DFT results

GGA-PBEsol gives Fe3NiN (Pm-3m) (-0.75% uniaxial strain along [110]) a calculated electronic band gap of 0.0 eV. PET-OMat-S (machine-learned potential) predicts that Ti6GaAlC2 (P4/mmm) has a minimum optical phonon frequency ω$_{min}$ at the Γ point (imaginary modes negative) of 148.7 cm-1. In experiments on Cu (Fm-3m), the C44 is 75 GPa (from elastic measurements), the Poisson's ratio is 0.355 (polycrystal, 99.9% pure), the longitudinal speed of sound is 4660 m/s (sheet, grade M-1, acoustic wave velocities), the transverse speed of sound is 2250 m/s (polycrystal, ultrasonic) and the Debye temperature is 315 K (fcc, 298 K). r²SCAN predicts that Cu (#225) has an elastic constant C$_{44}$ of 92.40 GPa, a ν$_H$ of 0.342, a speed of sound (longitudinal, polycrystalline) of 5.114 km s⁻¹, a shear sound speed (polycrystalline) of 2.508 km s⁻¹ and a θ$_D$ from elastic constants of 372.2 K. GGA-PBE gives tetragonal WO$_3$ (#129) (remark: doubtful) a hole eff. mass (directional harmonic avg.) of 1.654 mₑ. GGA-PBEsol predicts that Ni$_5$Au$_2$ (#12) ((001)-plane biaxial strain: -3%, cell clamped out of plane) has a magnetic moment of 0.4 μB/atom. HSE predicts that InScN$_2$ (#156) has a calculated minimum vertical band gap of 2.374 eV. GGA-PBEsol predicts that WVCN (#119) has a density ρ of 11.49 g/cm3, a mean nearest-neighbour distance of 2.083 angstrom, a unit-cell edge length a of 4.219 angstrom, a c of 8.467 angstrom and a ⟨d$_{NN}$⟩ (V site, 6-fold coordination) of 2.098 angstrom. Tersoff (force field) predicts that Ge$_{11}$Si (#8) has a minimum optical phonon frequency ω$_{min}$ at the Γ point (imaginary modes negative) of 109.2 cm-1. GGA-PBEsol gives Sr$_2$ZrRuO$_6$ (#38) (2 GPa) a unit-cell edge length a of 8.046 angstrom, a b lattice parameter of 5.662 angstrom, a c of 5.644 angstrom, a density ρ of 5.987 g/cm3 and a mean nearest-neighbour distance of 2.134 angstrom. PET-OMat-S (machine-learned potential) predicts that Ba$_2$ZnBiSb (#46) has an average volume per atom of 38 Å³/atom. MS2 gives an isolated sheet of CoBr$_2$ a CBM depth below vacuum of 5.0 eV. HSE06@PBE gives Hf3ZrO8 (I-42m) (+3% biaxial strain in the (100) plane) a calculated minimum vertical band gap of 6.251 eV. HSE03 predicts that GeHfO$_3$ (#38) has a calculated minimum vertical band gap of 4.002 eV. GGA-PBEsol gives Nb2O5 (Pmmn) (+1% uniaxial strain along [001]) an average strain perpendicular to the loading direction of -0.166 %. SevenNet-0 (machine-learned potential) predicts that LaThW$_2$B$_8$ (#38) (under biaxial strain of -0.75% in the (001) plane) has a ΔE vs. the undeformed cell of 1.084 meV/atom and a mean in-plane stress (negative in compression) of -2.048 GPa. r²SCAN predicts that ScMnCo (#74) (under +3.38% shear between [010] and [001]) (remark: not the ground state) has a magnetic moment of 0.8 μB/atom.